| formula | symmetry | system | theory | remark | mode frequency (harmonic) [cm-1] | harmonic frequency calculated in the 64-atom host supercell with one k-point [cm-1] |
|---|---|---|---|---|---|---|
| ZnTe | F-43m | Al on Zn's site next to P on Te's site, charge 0, C3v symmetry, local vibrational mode: the highest of 6 found about its light atoms, shared by the defect's Al and P | r²SCAN | the defect has a further local mode, which wasn't calculated; further local modes may be missing | 414 | 415 |